Computed values

Q: What does r2SCAN give for a Zr atom occupying a Ti lattice site (site 1 of 2) in hafnium titanium chromium nitride HfTi₂Cr₂N₅ [R3m] (sublattice concentration 1/8) (remark: doubtful: it includes the strain energy of another functional's geometry)?
A: The substitution energy is 0.36 eV.

Task: estimate the TM result for an O atom occupying a C lattice site (site 2 of 5) in 15R-carborundum [R3m] (sublattice concentration 1/35) (remark: doubtful: it includes the strain energy of another functional's geometry).
Answer: substitution energy 0.03 eV

Task: estimate the TM result for an Au atom occupying a Nb lattice site in niobium telluride Nb₃Te₄ [P6₃/m] (sublattice concentration 1/12) (remark: doubtful: it includes the strain energy of another functional's geometry).
Answer: substitution energy 2.00 eV

Task: estimate the OFR2 result for a Te atom occupying an As lattice site (site 3 of 5) in In₆Ga₂As₅Sb₃ [Pm] (sublattice concentration 1/10) (remark: doubtful: it includes the strain energy of another functional's geometry).
Answer: substitution energy 0.29 eV